Simulation summary

Calculations on a (100) slab of AgCuHgSiS₄ (I-4, no. 82) (film thickness 11.0 Å) with DFT-PBEsol yield a surface formation energy of 0.65 J m⁻².
With DFT-HSE06, we obtain for a (001) slab of La₂NiAgZn (P2₁/m, no. 11) (film thickness 13.8 Å) (remark: doubtful: it includes the strain energy of another functional's geometry) a surface formation energy of 0.68 J m⁻².